DFT results

According to GGA-PBEsol, rhombohedral PtPd4Se8 (R-3m) has a bulk modulus of 52 GPa.
At the GGA-PBEsol level, tetragonal Ni3GeSe4 (I-42m) shows a bulk modulus of 86 GPa.
At the GGA-PBEsol level, monoclinic FePd3Au (C2/c) shows a bulk modulus of 194 GPa.
According to GGA-PBEsol, hexagonal Au2Ag7 (P-62m) has a bulk modulus of 127 GPa.